Simulation summary

* Mg2FeNiF8 [Immm]: SevenNet-l3i5 (machine-learned potential) shear modulus (Hill average) 38.98 GPa, Young's modulus (Hill average) 103.6 GPa, highest zone-centre vibration of the computed cell 484.5 cm⁻¹, energy of mixing from MgNiF4 and MgFeF4 in the Cmmm structure 3.149 meV/atom
* TiMoN2 [P-6m2]: PET-OMAD-S (machine-learned potential) lowest optical phonon at the zone centre (negative if imaginary) 203.9 cm⁻¹
* NiCuSi [F-43m]: revPBE density of states within about 0.2 eV of the Fermi level 0.519 states/eV per atom, mean Fermi velocity 7.717 10⁵ m/s, shear modulus (Hill average) 10.50 GPa, Young's modulus (Hill average) 30.67 GPa, elastic constant C11 153.8 GPa, elastic constant C12 116.5 GPa
* SnO, In substituting for Sn in a sheet, 12.5% In: DFT (PBEsol) height between the outermost atoms 2.380 Å, mean distance from the doped site to its 4 nearest neighbours 2.214 Å, change in area per atom 1.156 %
* zinc-blende SnC [F-43m], B_C, 25% B substitution: rSCAN calculated gap between filled and empty levels 0.000 eV
* (11-20)-oriented Ge5Si2C3 surface [R3m], 5.2 Å thick: DFT (PBE) density of states within about 0.2 eV of the Fermi level 0.301 states/eV per atom
* Ti3Co2NiSiGe2 [Pm]: DFT (PBE) mean distance from Si to its 9 nearest neighbours 2.497 Å, mean distance from Ge to its 9 nearest neighbours 2.527 Å
* MnPtTe2 [P-3m1]: DFT (PBE) density of states within about 0.2 eV of the Fermi level 0.588 states/eV per atom, spin polarisation near the Fermi level -8.74 %, largest spin moment on one atom 3.739 μB